Q: What does r2SCAN meta-GGA give for glassy BCN:H (43 at.% B, 26 at.% C, 9 at.% N and 22 at.% H, ρ = 2.333 g/cm³) (remark: a learned potential made the glass)?
A: The dielectric constant κ (static) is 9.698.

Task: estimate the r2SCAN meta-GGA result for glassy Hf–Zr–Al–O (17.3 at.% Hf, 12.6 at.% Zr, 4.1 at.% Al and 66 at.% O) (remark: a learned potential made the glass).
Answer: dielectric constant κ (static) 20.845

Q: What does r2SCAN meta-GGA give for glassy Si–Zr–O–N (39.7 at.% Si, 2.5 at.% Zr, 4 at.% O and 53.7 at.% N) (remark: a learned potential made the glass)?
A: The dielectric constant κ (static) is 9.034.

Q: What does r2SCAN meta-GGA give for glassy GeSeS (atomic ratio Ge:Se:S = 25:46:29) (remark: a learned potential made the glass)?
A: The dielectric constant κ (static) is 6.873.

Task: estimate the r2SCAN meta-GGA result for amorphous As48Ge17S30Te5 (remark: a learned potential made the glass).
Answer: dielectric constant κ (static) 12.072

Task: estimate the r2SCAN meta-GGA result for glassy Hf–Ti–O (26.7 at.% Hf, 6.7 at.% Ti and 66.7 at.% O) (remark: a learned potential made the glass).
Answer: dielectric constant κ (static) 21.754

Q: What does r2SCAN meta-GGA give for glassy GeSeS (atomic ratio Ge:Se:S = 16:70:14) (remark: a learned potential made the glass)?
A: The dielectric constant κ (static) is 7.243.

Q: What does r2SCAN meta-GGA give for glassy Sn–Zn–Ge–O (18.3 at.% Sn, 14.1 at.% Zn, 5.7 at.% Ge and 62 at.% O) (remark: a learned potential made the glass)?
A: The dielectric constant κ (static) is 14.667.